Ti2CP (No. 194)
functional: DFT (LDA)
E_form: -1.12 eV atom⁻¹

BeOsPb (No. 107)
functional: TM
E_form: 0.37 eV atom⁻¹

HfPt2Te6 (No. 148)
functional: rev-vdW-DF2
E_form: -0.48 eV atom⁻¹

TiWGeSi3 (No. 5)
functional: AM05
remark: doubtful: it includes the strain energy of another functional's geometry
E_form: -0.48 eV atom⁻¹